With r2SCAN+rVV10, we obtain for Bi1 La2 Se1 [R$\bar{3}$m, rhombohedral] an E$_{form}$ of -1.77 eV/atom.
With r2SCAN+rVV10, we obtain for Br3 H3 S1 Sn1 [Pmc2$_1$, orthorhombic] an E$_{form}$ of -0.45 eV/atom.
Calculations on P10 Sr11 [Immm, orthorhombic] with r2SCAN+rVV10 yield an E$_{form}$ of -1.25 eV/atom.
With DFT (r2SCAN), we obtain for Ag6 In1 Mg1 [Amm2, orthorhombic] an E$_{form}$ of -0.09 eV/atom.
With r2SCAN+rVV10, we obtain for Cs2Rb2HgP2 [R-3m] an E$_{form}$ of -0.47 eV/atom.
Calculations on Ba2 S5 Te1 Zn1 [Cmc2$_1$, orthorhombic] with r2SCAN+rVV10 yield an E$_{form}$ of -1.32 eV/atom.
With DFT (r2SCAN), we obtain for Gd1 Li4 O6 Os1 [C2, monoclinic] an E$_{form}$ of -2.19 eV/atom.
With DFT (r2SCAN), we obtain for IrZn2Si [P63/mmc] an E$_{form}$ of -0.44 eV/atom.